At the HSE06 on r2SCAN geometries level, an O atom (bonded to 1 In, 1 Ga and 1 Zn at 1.81 to 2.10 Å) in amorphous InGaZnO4 (defect-free, quenched sample 5) (remark: such values missed their lab check; a learned potential made the glass) shows an oxygen-17 quadrupolar coupling C_Q of 6.02 MHz.